DFT (PBE) run on VNbSe4 [P-6m2], Mo substituting for Nb, 1 in 4 finished: N(E) within ~0.4 eV of E_F = 0.520 states/eV per atom, spin polarisation in the vicinity of the Fermi level = -16.13 %, net magnetic moment of the simulation cell (spin only) = 3.575 Bohr magnetons, maximum atom-resolved spin moment = 1.135 Bohr magnetons
MS2 run on B2 MgAu [Pm-3m] finished: N(E) within ~0.4 eV of E_F = 0.278 states/eV per atom